DFT results

w-aluminium nitride, yttrium-zirconium pair (Y(Al)–Zr(Al)), q = 0, S = 1/2, approximate Cs symmetry by r2SCAN on HSE06 geometries -> total spin population on the Al atoms 0.13 electrons, total spin population on the N atoms 0.26 electrons, total spin population on the Y atoms 0.10 electrons, total spin population on the Zr atoms 0.52 electrons